First-principles data

* Pb2GeO4 [Pnma], on the lattice of Pb2SiO4: r2SCAN meta-GGA (remark: doubtful) mean electron mass 0.49 electron masses